Calculated properties

Compound	Space group	Method	Result
LaAg3	Cmcm	r²SCAN	bare plasma frequency ωpl 4.01 eV; root-mean-square Fermi velocity 5.41 ×10⁵ m/s; ρλ 17.5 ×10⁻¹⁶ Ω m²; smallest principal plasma frequency 2.70 eV; Drude plasma energy (maximum over directions) 4.55 eV; resistivity × MFP along the best axis 13.9 ×10⁻¹⁶ Ω m²
TlInSiF6	P3m1	r²SCAN	formation enthalpy -2.8 eV per atom